DFT results

formula	case	theory	remark	result
amorphous Si3N4 with 4.3 NH2 and 4.3 NH per nm²	tris(dimethylamino)silane adsorbed, 1.16 nm² cell, gas at 10 Pa	transition-state theory on optB88-vdW//r²SCAN+rVV10	not checked against measurements; one patch of a glass that a learned potential made; the reference surface relaxed to a lower form; the slab has a lower form	lg θeq for molecular adsorption at 250 °C, with no reactions considered -5.5
clean TiN (100) facet	tetrakis(dimethylamido)hafnium adsorbed on a full inhibitor layer of aniline (bound by aniline → C6H6N* + ½ H2; 4.5 per nm²), less one molecule per cell,, at a gas pressure of 10 Pa, in a 1.78 nm² simulation cell	transition-state theory on rev-vdW-DF2//r²SCAN+rVV10	not checked against measurements; with estimated vibrations	lg θeq for molecular adsorption at 250 °C, with no reactions considered -10.4
OH-terminated amorphous SiO2 (4.1 OH nm⁻²)	RuO4 adsorbed on a full inhibitor layer of pivalic acid (bound by tBuCOOH + OH* → C5H9O2* + H2O; 2.8 per nm²), at a gas pressure of 10 Pa, in a 1.45 nm² simulation cell	transition-state theory on HSE06-D3(BJ)//r²SCAN+rVV10	not checked against measurements; one patch of a glass that a learned potential made; the slab has a lower form; with estimated vibrations	lg θeq for molecular adsorption at 250 °C, with no reactions considered -6.5
bare Cu(111)	(cyclopentadienyl)tris(dimethylamido)hafnium adsorbed on a full inhibitor layer of HCOOH (bound by HCOOH → CHO2* + ½ H2; 6.7 per nm²), less one molecule per cell,, 1.48 nm² cell, gas at 10 Pa	transition-state theory on optB88-vdW//r²SCAN+rVV10	not checked against measurements; the inhibitors move aside, over an unknown barrier; with estimated vibrations	lg θeq for molecular adsorption at 250 °C, with no reactions considered -3.8
W(110) (clean surface)	MoCl5 adsorbed on a full inhibitor layer of (dimethylamino)dimethyl(octyl)silane (bound by SiMe2(nOct)(NMe2) → SiC11H26N* + CH3*; 1.3 per nm²), at a gas pressure of 10 Pa, in a 1.48 nm² simulation cell	transition-state theory on r²SCAN+rVV10	not checked against measurements; the inhibitors move aside, over an unknown barrier; with estimated vibrations	lg θeq for molecular adsorption at 400 °C, with no reactions considered 0.0
amorphous Al2O3 with 7.2 OH per nm²	HfCl4 adsorbed on a full inhibitor layer of aniline (bound by aniline + OH* → C6H6N* + H2O; 4.5 per nm²), less one molecule per cell,, 1.11 nm² cell, gas at 10 Pa	transition-state theory on ωB97M-V//r²SCAN+rVV10	not checked against measurements; one patch of a glass that a learned potential made; the slab has a lower form; with estimated vibrations	lg θeq for molecular adsorption at 250 °C, with no reactions considered 0.0
Ru(0001) (clean surface)	AlCl3 adsorbed on a full inhibitor layer of (dimethylamino)trimethylsilane (bound by SiMe3(NMe2) → SiC5H14N* + ½ H2; 1.9 per nm²), at a gas pressure of 10 Pa, in a 1.57 nm² simulation cell	transition-state theory on r²SCAN+rVV10	not checked against measurements; the inhibitors move aside, over an unknown barrier; with estimated vibrations	lg θeq for molecular adsorption at 250 °C, with no reactions considered -0.1
Mo(110) (clean surface)	bis(ethylbenzene)molybdenum adsorbed on a full inhibitor layer of ethanol (bound by EtOH → C2H5O* + ½ H2; 5.9 per nm²), less one molecule per cell,, at a gas pressure of 10 Pa, in a 1.54 nm² simulation cell	transition-state theory on r²SCAN+rVV10	not checked against measurements; the reference layer relaxed to a lower form; with estimated vibrations	lg θeq for molecular adsorption at 250 °C, with no reactions considered -7.7